First-principles data

formula  system  functional  mean W–O bond distance [angstrom]  mean W–N bond distance [angstrom]  shortest non-bonded C...H distance between molecules [angstrom]  shortest non-bonded N...H distance between molecules [angstrom]  closest approach of hydrogen atoms in different molecules [angstrom]
solid W(C11H19N2)2(NtBu)O (C11H19N2 has SMILES CC(C)(C)c1cc(C(C)(C)C)[n-]n1)  molecular crystal, space group P1̄, Z = 2 in the primitive cell, hypothetical structure based on the Mo analogue  rev-vdW-DF2  1.747  2.112  2.64  2.55  2.16